Calculated properties

compound; system; functional; remark; energy of mixing from HfZrSe4 and HfZrS4 as such sheets [meV/atom]
Hf2Zr2Se5S3; ultrathin sheet; DFT (PBEsol); doubtful: it includes the strain energy of another functional's geometry; 1.168